First-principles data

compound & case & method & distance between the Al and Br atoms that become bonded in the reaction [Å] & Mayer bond order of the Al–Br bond formed in the reaction \\
\hline
the product complex of the gas-phase ligand exchange SiBr2(CH3)2 + Al(CH3)3 → SiBr(CH3)3 + Al(CH3)2Br & singlet & ωB97X-D3(BJ) & 2.31 & 0.97 \\